{"formula": "Pd_Cu in a-Cu50Zr50", "case": "mean over sites", "xc": "PBEsol on r2SCAN geometries", "remark": "the same calculation in r2SCAN missed its lab check; a learned potential made the glass; some hops end in hardly any well; sites were chosen for an easy hop of the host's atom", "activation energy of the vacancy hop relative to that of Cu itself (difference in barriers minus vacancy binding) [eV]": -0.19}